compound, symmetry, functional, remark, excess enthalpy over a mechanical mixture of F-43m GaN and F-43m AlN [meV atom⁻¹]
Al3Ga5N8, I-4m2, PW91, doubtful: it includes the strain energy of another functional's geometry, 2.817
Al3GaN4, "P-43m, #215", PBEsol, doubtful: it includes the strain energy of another functional's geometry, 1.373